Calculated properties

Calculations on AlN, layered hexagonal, buckling suppressed by constraint, cation-site dopants Mg (25%) and V (12.5%) (zero stress, one Al30Mg12V6N48 special quasirandom structure (SQS)) with LDA (remark: not checked against measurements) yield a cell length a of 3.342 Å and a c-axis lattice parameter of 4.137 Å.

With LDA, we obtain for a (001)-stacked superlattice of perovskite-structured SrTiO3 and SrZrO3 (2+2 cation planes per period, relaxed, Pmc21 (#26), axes of the pseudocubic cell with a ≤ b) (remark: not checked against measurements) an a-axis length of 3.971 Å, a length of lattice vector b of 3.971 Å, a c-axis lattice constant of 3.947 Å, a Vf.u. of 62.24 Å³, a mean angle subtended at a shared anion by adjacent octahedral cations of 160.0 degrees and a maximum lattice angle deviation from 90° of 0.2 degrees.

With PBEsol, we obtain for CaTiO3 (perovskite, 8 f.u. cell, 4 Na in place of Ca, 4 Ta in place of Ti) (one special quasirandom structure, stress-free, space group P1, pseudo-cubic axes ordered a ≤ b ≤ c) (remark: not checked against measurements) an a-axis length of 3.840 Å, a length of lattice vector b of 3.852 Å, a c-axis lattice constant of 3.859 Å and a Vf.u. of 57.07 Å³.

Calculations on perovskite BaZrO3 with 2 Nd substituting for Ba and 1 Ba vacancy per 8 formula units (minimum-energy configuration among those tried, full stress relaxation, space group 25, pseudocubic axes a ≤ b ≤ c) with LDA (remark: not checked against measurements) yield an a-axis length of 4.100 Å, a length of lattice vector b of 4.101 Å, a c-axis lattice constant of 4.107 Å, a Vf.u. of 69.07 Å³ and a mean angle subtended at a shared anion by adjacent octahedral cations of 162.3 degrees.

Calculations on Be-doped layered hexagonal ZnO (25% of cation sites, layers held flat) (in-plane lattice fixed to that of wurtzite (0001) at -1% biaxial strain, one Zn36Be12O48 special quasirandom structure) with r2SCAN (remark: not checked against measurements) yield a cell length a of 3.067 Å and a c-axis lattice parameter of 5.264 Å.

With r2SCAN+rVV10, we obtain for CaTiO3 (perovskite, 8 f.u. cell, 4 Bi in place of Ca, 4 Sc in place of Ti) (monoclinic Cc, single special quasirandom structure at zero stress, pseudocubic axes a ≤ b ≤ c) (remark: not checked against measurements) an a-axis length of 3.941 Å, a length of lattice vector b of 3.941 Å, a c-axis lattice constant of 3.958 Å and a Vf.u. of 61.46 Å³.

Calculations on (Ca, Sn)-codoped w-GaN with Ca on 4.17% and Sn on 4.17% of cation sites (zero stress, one Ga44Ca2Sn2N48 special quasirandom structure (SQS)) with r2SCAN (remark: not checked against measurements) yield a cell length a of 3.221 Å and a c-axis lattice parameter of 5.229 Å.

Calculations on vacancy-compensated layered hexagonal GaN (buckling fixed at zero, 18.8 cation% Ca, 6.25% of N sites vacant) (zero stress, one Ga39Ca9N45 special quasirandom structure (SQS)) with r2SCAN+rVV10 (remark: not checked against measurements) yield a cell length a of 3.397 Å and a c-axis lattice parameter of 4.759 Å.

With r2SCAN, we obtain for Sr/Ti co-doped rocksalt AlN with 4.17% Sr and 4.17% Ti on the cation sites (zero stress, one Al44Sr2Ti2N48 special quasirandom structure (SQS)) (remark: not checked against measurements) a cell length a of 4.115 Å.

With PBEsol, we obtain for a (111)-stacked superlattice of perovskite-structured SrTiO3 and BaZrO3 (2 cation planes alternating with 2, at zero stress, P1 space group, pseudo-cubic axes ordered a ≤ b ≤ c) (remark: not checked against measurements) an a-axis length of 4.036 Å, a length of lattice vector b of 4.038 Å, a c-axis lattice constant of 4.046 Å, a Vf.u. of 65.94 Å³, a mean angle subtended at a shared anion by adjacent octahedral cations of 170.9 degrees and a maximum lattice angle deviation from 90° of 0.1 degrees.

Calculations on layered hexagonal (held flat) AlN with P on 2.08% of the anion sites (Al48PN47 cell at its equilibrium lattice parameters) with LDA (remark: not checked against measurements) yield a cell length a of 3.290 Å and a c-axis lattice parameter of 4.145 Å.

With r2SCAN+rVV10, we obtain for a rocksalt SrO/BaO (111) superlattice (alternating 3 and 1 cation layers, zero stress, space group R-3m, pseudocubic axes with a ≤ b ≤ c) (remark: not checked against measurements) an a-axis length of 5.236 Å, a length of lattice vector b of 5.236 Å, a c-axis lattice constant of 5.236 Å, a Vf.u. of 35.89 Å³ and a maximum lattice angle deviation from 90° of 0.2 degrees.